Calculated properties

## ordered WS0.25Te1.75 (P3m1, No. 156), neutral point defect V_Te (site 3 of 7), 36-atom cell
rVV10 results
total magnetic moment per cell: 0.070 μ_B
maximum spin magnetic moment on a single atom: 0.016 μ_B

## HgCd2MgS4 (I-42m, No. 121), point defect Cu_Mg, 1 in 4
r²SCAN results
remark: doubtful
total magnetic moment per cell: 0.407 μ_B
maximum spin magnetic moment on a single atom: 0.168 μ_B

## double perovskite Sr2AlTaO6 (Fm-3m), Te substituting for Ta, 1 in 4
rSCAN results
total magnetic moment per cell: 1 μ_B
maximum spin magnetic moment on a single atom: 0.241 μ_B

## SiO2 (P1), Nb substituting for Si (site 2 of 4), 25% Nb
r²SCAN results
total magnetic moment per cell: 1 μ_B

## FeSi-type RuGe, point defect Cr_Ru, 1 in 16
AM05 results
remark: doubtful: the moment doesn't fit the electron count, so bands are partly filled on this k-mesh
total magnetic moment per cell: 2.475 μ_B
maximum spin magnetic moment on a single atom: 2.445 μ_B

## CaTi2O4-type Al2MgO4, point defect Pt_Al, 1 in 12
TASK results
total magnetic moment per cell: 0.996 μ_B
maximum spin magnetic moment on a single atom: 0.637 μ_B

## RuLuNaH6 (F-43m, No. 216), neutral point defect V_Na, 36-atom cell
BLYP results
total magnetic moment per cell: 0.999 μ_B
maximum spin magnetic moment on a single atom: 0.229 μ_B

## PdK5O2Br (P4/mmm, No. 123), neutral point defect Pd_Br, 36-atom cell
LDA results
total magnetic moment per cell: 1 μ_B
maximum spin magnetic moment on a single atom: 0.121 μ_B

## RhTi2Sr3O9 (P-3m1, No. 164), vanadium dopant on a Ti site, 1 in 6
HSE results
total magnetic moment per cell: 2 μ_B
maximum spin magnetic moment on a single atom: 0.432 μ_B

## antifluorite Mg2Ge, point defect Ru_Mg, 1 in 32
GGA-PBEsol results
remark: doubtful: the cell isn't fully relaxed
total magnetic moment per cell: 2.311 μ_B
maximum spin magnetic moment on a single atom: 0.970 μ_B

## BaKSb (P31m, No. 157), neutral point defect Ba_i, 27-atom cell
r²SCAN results
remark: doubtful: the moment doesn't fit the electron count, so bands are partly filled on this k-mesh
total magnetic moment per cell: 1.754 μ_B
maximum spin magnetic moment on a single atom: 0.265 μ_B

## SmCa4B3O10 (Cm, No. 8), neutral point defect V_O (site 6 of 6), 36-atom cell
GGA-PBEsol results
total magnetic moment per cell: 10 μ_B
maximum spin magnetic moment on a single atom: 5.037 μ_B

## PtMnBaO6 (P312, No. 149), neutral point defect V_O, 27-atom cell
PBEsol+SOC results
remark: doubtful: the moment doesn't fit the electron count, so bands are partly filled on this k-mesh
total magnetic moment per cell: 5.153 μ_B
maximum spin magnetic moment on a single atom: 2.211 μ_B
maximum absolute site-resolved orbital moment m_orb: 0.084 μ_B

## Pt2V2S3Se5 (Cm, No. 8), point defect Te_S (site 2 of 3), 1 in 6
r2SCAN+rVV10 results
total magnetic moment per cell: 4 μ_B
maximum spin magnetic moment on a single atom: 1.357 μ_B

## Zn4Mg2S5Se (Cm, No. 8), point defect Ga_Zn (site 2 of 4), 1 in 12
M06-SX results
remark: doubtful
total magnetic moment per cell: 1 μ_B

## Sr2PbO4-type SnCd2O4, point defect Rh_Cd, 1 in 8
r²SCAN results
total magnetic moment per cell: 3 μ_B
maximum spin magnetic moment on a single atom: 2.210 μ_B

## TaO2F (Imma, No. 74), neutral point defect V_O (site 1 of 2), 32-atom cell
HSE results
remark: doubtful
total magnetic moment per cell: 1.997 μ_B

## FeLa2NaO6 (R-3, No. 148), point defect Ti_La, 1 in 6
r2SCAN+rVV10 results
total magnetic moment per cell: 8 μ_B
maximum spin magnetic moment on a single atom: 2.415 μ_B

## GdKTe2 (R-3m, No. 166), neutral point defect V_K, 28-atom cell
GGA-PBEsol results
remark: doubtful
total magnetic moment per cell: 48.49 μ_B
maximum spin magnetic moment on a single atom: 6.956 μ_B

## Pt3Na3K3SbTe5 (P1, No. 1), far pair
r²SCAN results
total magnetic moment per cell: 2 μ_B
maximum spin magnetic moment on a single atom: 0.247 μ_B

## SnPb5Se3Te3 (Cm, No. 8), neutral point defect Sn_Te (site 1 of 3), 36-atom cell
r²SCAN results
remark: doubtful: the moment doesn't fit the electron count, so bands are partly filled on this k-mesh
total magnetic moment per cell: 0.782 μ_B
maximum spin magnetic moment on a single atom: 0.162 μ_B

## alpha-V2O5, point defect Zn_V, 1 in 8
N12 results
total magnetic moment per cell: 3.001 μ_B
maximum spin magnetic moment on a single atom: 1.502 μ_B

## CdGa2SiO6 (P-3m1), neutral Cd vacancy, 40-atom cell
optB88-vdW results
total magnetic moment per cell: 1.996 μ_B
maximum spin magnetic moment on a single atom: 0.266 μ_B

## RhSrNaF6 (P312, No. 149), neutral point defect O_i, 27-atom cell
r²SCAN results
total magnetic moment per cell: 2 μ_B
maximum spin magnetic moment on a single atom: 0.785 μ_B

## orthorhombic MgSiN2, point defect Y_Mg, 1 in 8
r²SCAN results
total magnetic moment per cell: 1 μ_B

## spinel GeCu2O4, point defect Mn_Cu, 1 in 8
r2SCAN+rVV10 results
remark: not the ground state
total magnetic moment per cell: 10 μ_B
maximum spin magnetic moment on a single atom: 3.426 μ_B

## ordered Hf0.25Zr0.75O2 (I-42m, No. 121), point defect Nb_Zr (site 2 of 2), 1 in 12
r²SCAN results
total magnetic moment per cell: 0.999 μ_B
maximum spin magnetic moment on a single atom: 0.763 μ_B

## CdCoC2O6 (R-3), Cl substituting for O, 1 in 24
r²SCAN results
total magnetic moment per cell: 11 μ_B
maximum spin magnetic moment on a single atom: 2.655 μ_B

## ZrBa6S8 (Fm-3m, No. 225), neutral point defect V_S (5-fold site), 30-atom cell
GGA-PBEsol results
remark: doubtful: the moment doesn't fit the electron count, so bands are partly filled on this k-mesh
total magnetic moment per cell: 1.42 μ_B
maximum spin magnetic moment on a single atom: 0.106 μ_B

## Pd7Mn (Fm-3m, No. 225), neutral point defect V_Pd (next to 12 Pd), 32-atom cell
HSE12 results
remark: not the ground state; doubtful
total magnetic moment per cell: 28.14 μ_B

## Co2RhRb2S4 (Fmmm, No. 69), point defect Fe_Co, 1 in 8
GGA-PBEsol results
total magnetic moment per cell: 13 μ_B
maximum spin magnetic moment on a single atom: 2.154 μ_B

## Mg2NaRbP2 (P4mm, No. 99), point defect Sr_Rb, 1 in 8
r2SCAN+D3(BJ)-ATM results
remark: doubtful
total magnetic moment per cell: 0.498 μ_B
maximum spin magnetic moment on a single atom: 0.024 μ_B